Simulation summary

- Ru(0001)-p(2×2)-O (θ = 1/4, hcp sites), C atom (bonded to 3 H and C; 5.1 Å above the adsorbate-free surface's top heavy atom; one of 3 alike) of intact adsorbed Mo(NtBu)2(NMe2)2, coverage = 0.57/nm2: r2SCAN on r2SCAN+rVV10 geometries Bader charge on C in the ground state -0.04 e, initial-state ΔBE(C 1s) range across like atoms (max − min) 0.14 eV